* OsAl (Pm-3m, cubic), off-center C_Al: DFT-r2SCAN relaxation volume (216-site supercell) -1.4 Å³, distance from the defect atom to the nearest Os atom 2.03 Å, displacement of the C defect atom from the center of its site 1.21 Å, Bader charge of the C defect atom -1.05 e
* hexagonal La2O3 (P-3m1), vacancy of La, net spin 1 μB at charge -2 and 0 μB at charge -3: DFT-r2SCAN (remark: one charge is never the lowest (negative U); this method missed its lab check) transition level above valence band (-2/-3) 0.36 eV, transition level below conduction band (-2/-3) 3.87 eV
* gas-phase reaction AlH3(NMe3) + H2O → AlH2(OH)(NMe3) + H2: PBE0-D3(BJ) magnitude of the transition state's imaginary frequency 1090 cm-1, O-H distance in the transition state (breaking bond) 1.247 Å, Al-H distance in the transition state (breaking bond) 1.882 Å, H-H distance in the transition state (forming bond) 1.011 Å, Al-O distance in the transition state (forming bond) 1.913 Å
* clean (111) surface of platinum, HfCl4 adsorbed on a full inhibitor layer of ethanol (bound by EtOH → C2H5O* + ½ H2; 4.2 per nm²), 1.67 nm² supercell: transition-state theory on optB88-vdW//r2SCAN+rVV10 (remark: not checked against measurements; the reference layer relaxed to a lower form; with estimated vibrations) Arrhenius activation energy of molecular desorption (250 °C) 1.36 eV, log10 of the rate constant of molecular desorption in s⁻¹ (150 °C) 1.0, log10 of the rate constant of molecular desorption in s⁻¹ (250 °C) 4.1, log10 of the rate constant of molecular desorption in s⁻¹ (350 °C) 6.2
* non-crystalline In–Ga–Zn oxide with [In]:[Ga]:[Zn] = 3:1:1, O atom (bonded to 2 In, 1 Ga and 1 Zn; 4.00 Å from the defect) at interstitial H (charge -1; as a hydroxyl; nearest metals In at 2.4 Å, In at 2.5 Å, In at 2.9 Å, Ga at 2.9 Å and Ga at 3.3 Å): LAK on r2SCAN geometries (remark: such values missed their lab check; a learned potential made the glass; metals trap two of the electrons, and in HSE06 such forms are almost never as stable as charge +1) quadrupole coupling C_Q of ¹⁷O 2.17 MHz
* H2O2(aq) + Y(OH)2(OYCl2(H2O))(H2O)(aq) → YCl2(OOH)(H2O)(aq) + Y(OH)3(H2O)(aq), in pure water, 1 M undissociated molecules, continuum solvation only: r2SCAN-D4/SMD//B3LYP-D4 (remark: checked against only a few measurements) Gibbs energy of reaction at 25 °C 25.5 kJ/mol
* iridium dioxide (P4_2/mnm, tetragonal), one H atom captured by the Ir monovacancy, H adjacent to 1 O: r2SCAN+rVV10 on rescaled r2SCAN geometries (remark: not checked against measurements) binding energy of interstitial H to the vacancy (positive if they attract, without zero-point energy) 1.92 eV, binding energy of interstitial H to the vacancy (positive if they attract, with zero-point energy from r2SCAN) 1.96 eV
* pristine ruthenium (0001) substrate, C atom (in C2H6Al; bonded to 3 H and Al, and to Ru of the surface) of the adsorbed product of the step AlMe3 → AlMe2* + Me*, adsorbed at a surface density of 0.99 × 10¹⁴ per cm²: PBEsol ΔSCF on r2SCAN+rVV10 geometries (remark: its lab check passed, but had no case like this; the product may have lower forms) core-level C 1s binding energy (from the Fermi level, calibrated to one measured line) 283.65 eV